Computed values

* SnCu<sub>3</sub>In<sub>2</sub>Sb<sub>3</sub> (#8), -3% uniaxial strain along [010]: DFT-PBEsol tension-positive uniaxial stress -0.264 GPa
* NbLaBa<sub>2</sub>O<sub>6</sub> (#12), +3% uniaxial strain along [010], other dimensions held: DFT-PBEsol tension-positive uniaxial stress 5.486 GPa